First-principles data

| formula | case | functional | remark | adsorption energy, defined as E(adsorbate/surface) − E(surface) − E(free adsorbate) [eV] |
|---|---|---|---|---|
| amorphous HfO2 bearing 6.7 OH per nm², with adsorbed TaF5 | associative (non-dissociative) adsorption at 0.84 nm⁻² | ωB97M-V//r2SCAN+rVV10 | not checked against measurements; one small patch, and a learned potential made the glass; counts from the monomer, though the vapour can be largely dimers | -2.52 |
| fluorinated α-Al2O3(0001) (15.3 bridging F/nm²) with adsorbed N2 | associative (non-dissociative) adsorption at 0.73 nm⁻² | HSE06-D3//r2SCAN+rVV10 | not checked against measurements | -0.13 |
| BuOH adsorbed on α-cristobalite SiO2(101) with 2.4 OSiMe3 and 2.4 OH per nm² | associative (non-dissociative) adsorption at 0.61 nm⁻² | HSE06-D3//r2SCAN+rVV10 | not checked against measurements; one of several forms of this termination | -0.85 |
| EtNH2 adsorbed on Si(100)-(2×1), with one OH and one H on each dimer, and every OH on the same side of the row | associative (non-dissociative) adsorption at 0.85 nm⁻² | HSE06-D3//r2SCAN+rVV10 | not checked against measurements | -0.85 |